hydrogen-terminated Si0.5Ge0.5(100) (2×1 reconstruction, one hydrogen atom at each end of every dimer), band of the bend of SiH bonded to three Ge (one mode per cell), 1.2 nm² cell
functional: r2SCAN+rVV10
remark: one random arrangement of the alloy
harmonic wavenumber: 607 cm-1
harmonic wavenumber with D in place of H: 450 cm-1